## NbScCa2O6 (space group No. 14)
DFT-HSE06 results
maximum directional lattice thermal conductivity κ_lat at T = 300 K with the HSE06 hybrid functional: 5.06 W m-1 K-1

## TaScCa2O6 (space group No. 14)
DFT-HSE06 results
maximum directional lattice thermal conductivity κ_lat at T = 300 K with the HSE06 hybrid functional: 5.12 W m-1 K-1

## h-InYO3
DFT-HSE06 results
maximum directional lattice thermal conductivity κ_lat at T = 300 K with the HSE06 hybrid functional: 12.17 W m-1 K-1

## MgCu2SiTe4 (space group No. 121)
DFT-HSE06 results
maximum directional lattice thermal conductivity κ_lat at T = 300 K with the HSE06 hybrid functional: 5.79 W m-1 K-1

## Zn2Sr2As3 (space group No. 12)
DFT-HSE06 results
maximum directional lattice thermal conductivity κ_lat at T = 300 K with the HSE06 hybrid functional: 2.76 W m-1 K-1

## SiO2 (space group I-42d)
DFT-HSE06 results
maximum directional lattice thermal conductivity κ_lat at T = 300 K with the HSE06 hybrid functional: 8.72 W m-1 K-1

## wurtzite-derived ZnSiN2
DFT-HSE06 results
maximum directional lattice thermal conductivity κ_lat at T = 300 K with the HSE06 hybrid functional: 61.07 W m-1 K-1

## Sn3Mg2O8 (space group No. 186)
DFT-HSE06 results
maximum directional lattice thermal conductivity κ_lat at T = 300 K with the HSE06 hybrid functional: 13.70 W m-1 K-1

## dolomite-type SrSnB2O6 (space group No. 148)
DFT-HSE06 results
maximum directional lattice thermal conductivity κ_lat at T = 300 K with the HSE06 hybrid functional: 8.93 W m-1 K-1

## BeY2O4 (space group No. 62)
DFT-HSE06 results
maximum directional lattice thermal conductivity κ_lat at T = 300 K with the HSE06 hybrid functional: 5.24 W m-1 K-1

## Al4GaSb5 (space group No. 44)
DFT-HSE06 results
maximum directional lattice thermal conductivity κ_lat at T = 300 K with the HSE06 hybrid functional: 44.99 W m-1 K-1